Calculated properties

When an In atom (neighbours O at 2.05, 2.07, 2.08 and 2.13 Å; nearest metal In at 3.19 Å; 2.28 Å from the defect) at an O vacancy (charge +2; the missing O was bonded to 4 In; nearest metals In at 2.3 Å, In at 2.5 Å, In at 2.5 Å, In at 3.1 Å and In at 3.6 Å) in amorphous In-Ga-Zn-O (In:Ga:Zn = 10:1:1) is calculated with HSE06 ΔSCF on r²SCAN geometries (remark: not checked against measurements; a learned potential made the glass; without the cell's charged background, about 0.2 eV higher per unit of positive charge), the indium 3d core-level binding energy minus its mean value in the film without defects is 0.77 eV.